Computed values

## TiN(100) + 1.4 O/nm² (adsorbed on the bare surface), removal of one surface atom as TiO(g), 0.71 nm² slab cell
r2SCAN+rVV10 results
remark: not checked against measurements; a rebuilt layer, which a real surface needn't reach; an upper bound
E_removal (easiest site found, any ligands from the surface): 7.24 eV

## initially bare Cu(111), after adsorbing 6.1 F per nm², removal of one surface atom as CuF(g), 0.66 nm² cell
rev-vdW-DF2//r2SCAN+rVV10 results
remark: not checked against measurements; an upper bound
E_removal (easiest site found, any ligands from the surface): 3.64 eV

## rearranged configuration of a-Al2O3 with surface OH after HCl adsorption at 1.8 molecules/nm², removal of one surface atom as H2O(g), 1.11 nm² slab cell
rev-vdW-DF2//r2SCAN+rVV10 results
remark: not checked against measurements; a rebuilt layer, which a real surface needn't reach; an upper bound; one patch of a glass that a learned potential made
E_removal (easiest site found, any ligands from the surface): 0.96 eV

## initially bare Si(100), with buckled dimers (p(2×2)), after adsorbing 10.2 Cl per nm², removal of one surface atom as SiCl4(g), 1.18 nm² cell
rev-vdW-DF2//r2SCAN+rVV10 results
remark: not checked against measurements; a rebuilt layer, which a real surface needn't reach; an upper bound
E_removal (easiest site found, any ligands from the surface): 0.92 eV

## initially unpassivated ruthenium (0001) surface with bromine adsorbed to an areal density of 4.0 atoms/nm², removal of one surface atom as RuBr3(g), 0.76 nm² slab cell
RPBE//r2SCAN+rVV10 results
remark: not checked against measurements; an upper bound
E_removal (easiest site found, any ligands from the surface): 7.39 eV

## initially bare anatase TiO2(101), after adsorbing 2.6 HCl per nm², removal of one surface atom as H2O(g), 1.16 nm² cell
HSE06//r2SCAN+rVV10 results
remark: not checked against measurements; an upper bound
E_removal (easiest site found, any ligands from the surface): 1.16 eV

## F-containing a-SiO2 with 5.5 HF/nm² adsorbed (rearranged structure), removal of one surface atom as SiF4(g), 1.45 nm² slab cell
HSE06//r2SCAN+rVV10 results
remark: not checked against measurements; a rebuilt layer, which a real surface needn't reach; an upper bound; one patch of a glass that a learned potential made
E_removal (easiest site found, any ligands from the surface): 0.46 eV

## AlN(10-10), with one OH on each top Al and one H on each top N, after adsorbing 2.2 HCl per nm², removal of one surface atom as NH3(g), 0.93 nm² cell
rev-vdW-DF2//r2SCAN+rVV10 results
remark: not checked against measurements; a rebuilt layer, which a real surface needn't reach; an upper bound; the starting surface has a lower form
E_removal (easiest site found, any ligands from the surface): 1.98 eV

## HF-covered InP(110) (2.0 HF/nm², initially bare), removal of one surface atom as In(g), 1.47 nm² slab cell
HSE06//r2SCAN+rVV10 results
remark: not checked against measurements; a rebuilt layer, which a real surface needn't reach; an upper bound
E_removal (easiest site found, any ligands from the surface): 4.55 eV

## initially clean m-HfO2(001) after O → 2 Cl exchange at 2.8 O/nm² (rearranged structure), removal of one surface atom as HfCl4(g), 1.05 nm² slab cell
rev-vdW-DF2//r2SCAN+rVV10 results
remark: not checked against measurements; a rebuilt layer, which a real surface needn't reach; an upper bound
E_removal (easiest site found, any ligands from the surface): 4.27 eV

## RuAl(110) + 23.9 O/nm² (adsorbed on the bare surface), removal of one surface atom as Ru(g), 1.00 nm² slab cell
r2SCAN+rVV10 results
remark: not checked against measurements; a rebuilt layer, which a real surface needn't reach; an upper bound; r2SCAN+rVV10's magnetism here may be an artefact
E_removal (easiest site found, any ligands from the surface): 8.21 eV

## initially bare Ir(111), after adsorbing 11.8 H per nm², removal of one surface atom as IrH(g), 0.76 nm² cell
r2SCAN+rVV10 results
remark: not checked against measurements; an upper bound
E_removal (easiest site found, any ligands from the surface): 7.89 eV

## hydroxylated rutile SnO2(110), with 4.7 terminal OH and 4.7 bridging OH per nm², after adsorbing 4.7 HCl per nm², removal of one surface atom as H2O(g), 1.29 nm² cell
RPBE//r2SCAN+rVV10 results
remark: not checked against measurements; an upper bound; sensitive to the slab's thickness
E_removal (easiest site found, any ligands from the surface): 0.49 eV

## initially bare Si0.5Ge0.5(100), with buckled dimers (p(2×2)), after adsorbing 13.1 F per nm², removal of one surface atom as SiF3(g), 1.23 nm² cell
RPBE//r2SCAN+rVV10 results
remark: not checked against measurements; a rebuilt layer, which a real surface needn't reach; an upper bound; one random arrangement of the alloy
E_removal (easiest site found, any ligands from the surface): 2.06 eV

## initially bare wurtzite ZnO(10-10) with 0.7 O/nm² each replaced by 2 Cl, removal of one surface atom as ZnCl2(g), 1.34 nm² slab cell
HSE06//r2SCAN+rVV10 results
remark: not checked against measurements; an upper bound
E_removal (easiest site found, any ligands from the surface): 2.99 eV

## initially unpassivated aluminum (110) surface with sulfur adsorbed to an areal density of 4.4 atoms/nm², removal of one surface atom as Al(g), 0.90 nm² slab cell
RPBE//r2SCAN+rVV10 results
remark: not checked against measurements; a rebuilt layer, which a real surface needn't reach; an upper bound
E_removal (easiest site found, any ligands from the surface): 2.80 eV